{"compound": "BiTaSe4", "system": "sheet", "method": "MS2", "work function [eV]": 5.62}
{"compound": "Pd5AlI2", "system": "sheet, -1.5% in-plane uniaxial strain perpendicular to the shortest lattice vector", "method": "PBEsol", "work function [eV]": 4.32}
{"compound": "TaWMoS6", "system": "sheet", "method": "r²SCAN", "work function [eV]": 5.89}
{"compound": "SnGeS2TeSe", "system": "sheet, +1% in-plane uniaxial strain perpendicular to the shortest lattice vector", "method": "PBE+rVV10L", "work function [eV]": 5.26}
{"compound": "TiSSe", "system": "sheet", "method": "rSCAN", "remark": "doubtful", "work function [eV]": 5.57}
{"compound": "ordered TiS1.5Se0.5", "system": "sheet", "method": "PBE", "remark": "doubtful", "work function [eV]": 5.51}
{"compound": "MoReSe4", "system": "sheet", "method": "r²SCAN", "work function [eV]": 4.47}
{"compound": "NbSnS2Se2", "system": "sheet, in the VSnS2Se2 lattice", "method": "LDA", "remark": "doubtful", "work function [eV]": 5.42}
{"compound": "elemental chlorine", "system": "sheet", "method": "MS2", "work function [eV]": 6.32}
{"compound": "TiSnSe4", "system": "sheet, biaxial in-plane strain ε = +0.75%", "method": "PBE", "work function [eV]": 5.67}
{"compound": "ZrSeTe", "system": "sheet, biaxial in-plane strain ε = +1.5%", "method": "PBE", "remark": "doubtful", "work function [eV]": 4.86}
{"compound": "TaWS3Se", "system": "sheet, -1% in-plane uniaxial strain perpendicular to the shortest lattice vector", "method": "PBEsol", "remark": "doubtful", "work function [eV]": 5.64}